DFT results

B2GP-PLYP-D3(BJ)//ωB97X-D3(BJ) gives the gas-phase dissociative ionization e⁻ + ZrHF → ZrH⁺ + F + 2 e⁻ (remark: not checked against measurements) a thermochemical reaction threshold ΔE(0 K) of 13.33 eV.
r2SCAN-D4//ωB97X-D3(BJ) predicts that dissociative electron capture by gaseous PCl₂ to give PCl + Cl⁻ (remark: not checked against measurements) has a thermochemical reaction threshold ΔE(0 K) of -0.19 eV.